Simulation summary

Compound; Symmetry; Case; Method; Remark; Result
LaGa2; P6/mmm; -; PBE; -; "density of states within about 0.2 eV of the Fermi level 0.536 states/eV per atom; mean Fermi velocity 4.705 10⁵ m/s"
LaFe₃Sn₂; P6/mmm; -; RPBE; -; "density of states within about 0.2 eV of the Fermi level 0.921 states/eV per atom; spin polarisation near the Fermi level -17.25 %; largest spin moment on one atom 2.351 μB"
SnMo₂Te₆; P3̄m1; -; LDA; doubtful: the average over energy may be far from the value at the Fermi level itself, and can even change the other way; density of states within about 0.2 eV of the Fermi level 0.615 states/eV per atom
tungsten monocarbide; P6̄m2; constrained to the NbC lattice; PBE; -; "density of states within about 0.2 eV of the Fermi level 0.173 states/eV per atom; mean Fermi velocity 4.579 10⁵ m/s"
CuCd₂GaS₄; Cm; constrained to the CuCd₂GaSe₄ lattice; PBE; -; density of states within about 0.2 eV of the Fermi level 0.043 states/eV per atom
Sr₂TiNbO₆; P4/mmm; -; PBEsol; -; density of states within about 0.2 eV of the Fermi level 0.191 states/eV per atom
CrVBi₂; P3̄m1; (0001) in-plane biaxial strain of +1.6%; WC; -; "density of states within about 0.2 eV of the Fermi level 0.865 states/eV per atom; spin polarisation near the Fermi level 65.87 %; largest spin moment on one atom 3.455 μB"
TaNbN; P4/nmm; -1% biaxial strain in the (110) plane; PBE; -; density of states within about 0.2 eV of the Fermi level 0.504 states/eV per atom
CoNi₂Pt; P2/m; -; optB88-vdW; -; "density of states within about 0.2 eV of the Fermi level 1.339 states/eV per atom; mean Fermi velocity 2.618 10⁵ m/s; spin polarisation near the Fermi level -68.17 %; largest spin moment on one atom 1.664 μB"
Pt3Au5; P4mm; -; PBEsol; -; density of states within about 0.2 eV of the Fermi level 0.657 states/eV per atom
V₃Mn; Cmmm; uniaxial ε_[001] = +2.4%, ε⊥ = 0; PBE; -; "density of states within about 0.2 eV of the Fermi level 1.030 states/eV per atom; energy relative to the unstrained cell 6.784 meV/atom; uniaxial stress, positive in tension 6.982 GPa"
RuCo₃Si₄; R3; -; PBEsol; -; "density of states within about 0.2 eV of the Fermi level 0.604 states/eV per atom; spin polarisation near the Fermi level -36.73 %; largest spin moment on one atom 0.249 μB"
TaPbS₂; P6₃/mmc; (0001) in-plane biaxial strain of -1.6%; PBE; doubtful; "density of states within about 0.2 eV of the Fermi level 0.358 states/eV per atom; energy relative to the unstrained cell 6.569 meV/atom"
CsTiICl₂; P4/mmm; -2.25% [100] uniaxial strain; PBEsol; -; "density of states within about 0.2 eV of the Fermi level 0.711 states/eV per atom; spin polarisation near the Fermi level 99.99 %; largest spin moment on one atom 1.554 μB; energy relative to the unstrained cell 1.127 meV/atom; uniaxial stress, positive in tension -0.677 GPa"
MnSbO₃; R3m; (0001) in-plane biaxial strain of -1%; RPBE; -; "density of states within about 0.2 eV of the Fermi level 0.136 states/eV per atom; spin polarisation near the Fermi level 100 %; largest spin moment on one atom 3.693 μB"
RuTiAl₂; Fm3̄m; -; PBE; -; "density of states within about 0.2 eV of the Fermi level 0.986 states/eV per atom; mean Fermi velocity 2.512 10⁵ m/s; spin polarisation near the Fermi level 61.74 %; largest spin moment on one atom 0.349 μB"
Nb4CN3; Cmmm; -; r2SCAN; -; density of states within about 0.2 eV of the Fermi level 0.389 states/eV per atom
CoV₂; Fm3̄m; -; PBEsol; -; "density of states within about 0.2 eV of the Fermi level 1.738 states/eV per atom; mean Fermi velocity 2.303 10⁵ m/s"
MoReS₄; P6̄m2; -; rev-vdW-DF2; -; "density of states within about 0.2 eV of the Fermi level 0.566 states/eV per atom; spin polarisation near the Fermi level 11.66 %; largest spin moment on one atom 0.327 μB"
Fe₂CoPt₅Ni₂; P4mm; -; LDA; -; "density of states within about 0.2 eV of the Fermi level 1.130 states/eV per atom; spin polarisation near the Fermi level -42.60 %; largest spin moment on one atom 2.904 μB"
dipotassium hexachlorotungstate; Fm3̄m; -; r2SCAN; -; density of states within about 0.2 eV of the Fermi level 1.155 states/eV per atom
TiMoAlC; P-3m1; at 2 GPa; PBEsol; -; density of states within about 0.2 eV of the Fermi level 0.303 states/eV per atom
AgCuAl; Imm2; -; PBEsol; -; "density of states within about 0.2 eV of the Fermi level 0.223 states/eV per atom; mean Fermi velocity 11.03 10⁵ m/s; shear modulus (Hill average) 37.71 GPa; Young's modulus (Hill average) 103.1 GPa; Poisson's ratio (Hill average) 0.367; longitudinal speed of sound in a polycrystal 4.800 km/s"
TiTaNb2N4; P3m1; on the lattice of ZrTaNb2N4; r2SCAN; -; density of states within about 0.2 eV of the Fermi level 0.285 states/eV per atom